| compound | system | functional | remark | vertical level above valence band of β-Ga2O3 (charge 0 to +1) [eV] | relaxation energy after the vertical transition (charge 0 to +1) [eV] | mass-weighted displacement ΔQ between the charge states (+1/0) [amu^½ Å] |
|---|---|---|---|---|---|---|
| interstitial H near the interface of amorphous Al2O3 on β-Ga2O3(-201) | 0.2 Å into the β-Ga2O3 from interface 1, bonded to 1 O at charge +1, bonded to 3 Al at charge -1 | HSE06 | one site in one model; one charge is only metastable; includes a wider rearrangement of the stack; not converged with the cell's size; this method missed its lab check; includes rebonding | 1.65 | 4.18 | 14.6 |